Simulation summary

the gas-phase ion-pair formation e⁻ + Co(CO)(NO)(py) → Co(NO)(py)⁻ (rearranged) + CO⁺ + e⁻ (py: pyridine) was studied in PBE0-D3(BJ)//ωB97X-D3(BJ) (remark: not checked against measurements), where its thermochemical threshold E_th(0 K) equals 14.65 eV.
the gas-phase dissociative ionization Pt(CO)2(thf) + e⁻ → Pt(CO)2⁺ + C4H8O + 2 e⁻ (thf: tetrahydrofuran) was studied in PBE0-D3(BJ)//ωB97X-D3(BJ) (remark: not checked against measurements), where its thermochemical threshold E_th(0 K) equals 9.32 eV.
Within CCSD(T)//ωB97X-D3(BJ), the gas-phase dissociative ionization e⁻ + As(NHMe)3 → As(NHMe)2 + NHMe⁺ (rearranged) + 2 e⁻ (remark: not checked against measurements) is found to have a thermochemical threshold E_th(0 K) of 8.79 eV.
the gas-phase ion-pair formation e⁻ + Ni(OH)(dmamp) → Ni(dmamp)⁺ + OH⁻ + e⁻ (dmamp: 1-dimethylamino-2-methyl-2-propoxo) was studied in PBE0-D3(BJ)//ωB97X-D3(BJ) (remark: not checked against measurements), where its thermochemical threshold E_th(0 K) equals 8.76 eV.
Within ωB97M-V//ωB97X-D3(BJ), the gas-phase ion-pair formation e⁻ + GaCl(NMe2)2 → GaCl(NMe2)⁻ + NMe2⁺ (rearranged) + e⁻ (remark: not checked against measurements) is found to have a thermochemical threshold E_th(0 K) of 6.45 eV.
the gas-phase dissociative ionization e⁻ + AlMe2(OtBu) → AlMe(OtBu)⁺ + CH3 + 2 e⁻ was studied in CCSD(T)//ωB97X-D3(BJ) (remark: not checked against measurements), where its thermochemical threshold E_th(0 K) equals 9.73 eV.
Within PBE0-D3(BJ)//ωB97X-D3(BJ), the reaction Cr(CO)4(PH3)(g) + e⁻ → Cr(CO)3(PH3)(g) + CO⁺(g) + 2e⁻ (remark: not checked against measurements) is found to have a thermochemical threshold E_th(0 K) of 15.81 eV.
the gas-phase dissociative electron attachment e⁻ + Cu(OtBu) → Cu⁻ + OtBu was studied in CCSD(T)//ωB97X-D3(BJ) (remark: not checked against measurements), where its thermochemical threshold E_th(0 K) equals 1.71 eV.
the gas-phase dissociative electron attachment e⁻ + NbCl4(OSiMe3) → NbCl4⁻ + OSiMe3 was studied in r2SCAN-D4//ωB97X-D3(BJ) (remark: not checked against measurements), where its thermochemical threshold E_th(0 K) equals 1.64 eV.
the gas-phase ion-pair formation e⁻ + SiF3(iPr-amd) → SiF3⁻ + iPr-amd⁺ (rearranged) + e⁻ (iPr-amd: N,N'-diisopropylacetamidinato) was studied in PBE0-D3(BJ)//ωB97X-D3(BJ) (remark: not checked against measurements), where its thermochemical threshold E_th(0 K) equals 7.93 eV.
dissociative ionization of isolated Pt(NH2)(2,4-pentanedionate) by electron impact, forming Pt(NH2) plus a rearranged 2,4-pentanedionate cation and 2 electrons (acac: acetylacetonato) was studied in r2SCAN-D4//ωB97X-D3(BJ) (remark: not checked against measurements), where its thermochemical threshold E_th(0 K) equals 12.11 eV.
the gas-phase ion-pair formation e⁻ + Se(NEt2)(OH) → Se(OH)⁻ + NEt2⁺ (rearranged) + e⁻ was studied in ωB97M-V//ωB97X-D3(BJ) (remark: not checked against measurements), where its thermochemical threshold E_th(0 K) equals 5.56 eV.
Within CCSD(T)//ωB97X-D3(BJ), the reaction Co(CO)(NO)(N2)(g) + e⁻ → Co(CO)(NO)(g) + N2⁺(g) + 2e⁻ (remark: not checked against measurements; some of this molecule's thresholds have a large triples correction) is found to have a thermochemical threshold E_th(0 K) of 16.36 eV.
Within CCSD(T)//ωB97X-D3(BJ), the gas-phase dissociative electron attachment e⁻ + SiMe2Ph → SiMePh⁻ + CH3 (remark: not checked against measurements) is found to have a thermochemical threshold E_th(0 K) of 1.73 eV.
the gas-phase dissociative ionization e⁻ + V(NtBu)H3 → V(NtBu)H2⁺ (rearranged) + H + 2 e⁻ was studied in PBE0-D3(BJ)//ωB97X-D3(BJ) (remark: not checked against measurements), where its thermochemical threshold E_th(0 K) equals 8.05 eV.
the gas-phase dissociative ionization e⁻ + Ga(SiMe3)Cl2 → Ga(SiMe3)Cl + Cl⁺ + 2 e⁻ was studied in CCSD(T)//ωB97X-D3(BJ) (remark: not checked against measurements), where its thermochemical threshold E_th(0 K) equals 17.25 eV.
Within CCSD(T)//ωB97X-D3(BJ), the gas-phase ion-pair formation e⁻ + GeMe3(OSiH3) → GeMe2(OSiH3)⁺ + CH3⁻ + e⁻ (remark: not checked against measurements) is found to have a thermochemical threshold E_th(0 K) of 9.92 eV.
the gas-phase dissociative ionization e⁻ + NiCpF → NiF⁺ + Cp + 2 e⁻ was studied in CCSD(T)//ωB97X-D3(BJ) (remark: not checked against measurements), where its thermochemical threshold E_th(0 K) equals 13.26 eV.
Within CCSD(T)//ωB97X-D3(BJ), the gas-phase ion-pair formation e⁻ + LaCl3(SMe2) → LaCl2(SMe2)⁺ + Cl⁻ + e⁻ (remark: not checked against measurements) is found to have a thermochemical threshold E_th(0 K) of 7.10 eV.
the gas-phase ion-pair formation e⁻ + BBr3(NHMe2) → BBr3⁻ + HNMe2⁺ + e⁻ was studied in B2GP-PLYP-D3(BJ)//ωB97X-D3(BJ) (remark: not checked against measurements), where its thermochemical threshold E_th(0 K) equals 8.80 eV.
Within CCSD(T)//ωB97X-D3(BJ), the gas-phase dissociative ionization e⁻ + AlCl2(NHtBu) → AlCl(NHtBu)⁺ (rearranged) + Cl + 2 e⁻ (remark: not checked against measurements) is found to have a thermochemical threshold E_th(0 K) of 11.67 eV.
Within CCSD(T)//ωB97X-D3(BJ), the gas-phase dissociative ionization e⁻ + NbEtF4 → NbEtF3⁺ + F + 2 e⁻ (remark: not checked against measurements) is found to have a thermochemical threshold E_th(0 K) of 12.72 eV.
the gas-phase dissociative ionization e⁻ + SiBr(NMe2) → SiBr + NMe2⁺ (rearranged) + 2 e⁻ was studied in r2SCAN-D4//ωB97X-D3(BJ) (remark: not checked against measurements), where its thermochemical threshold E_th(0 K) equals 9.74 eV.
the gas-phase ion-pair formation e⁻ + IrCp(vtms) → IrCp⁻ + SiMe3(vinyl)⁺ + e⁻ (vtms: vinyltrimethylsilane) was studied in r2SCAN-D4//ωB97X-D3(BJ) (remark: not checked against measurements), where its thermochemical threshold E_th(0 K) equals 11.03 eV.